r²SCAN gives Ti₂Ru₅GeB₂ [P4/mbm] a main component Vzz of the EFG tensor at Ti of 2.09 ×10²¹ V/m², a η of the EFG at Ti of 0.79, a magnitude of e²qQ/h at the Ti site of 12.5 MHz, a maximum titanium nuclear quadrupole resonance (NQR) frequency of 2.49 MHz, a main component Vzz of the EFG tensor at Ge of 6.94 ×10²¹ V/m² and a η of the EFG at Ge of 0.00. r²SCAN gives MoCrFe₄ [F4̄3m] a main component Vzz of the EFG tensor at Mo of 0.00 ×10²¹ V/m², a main component Vzz of the EFG tensor at Cr of 0.00 ×10²¹ V/m², a main component Vzz of the EFG tensor at Fe of -5.92 ×10²¹ V/m² and a η of the EFG at Fe of 0.00.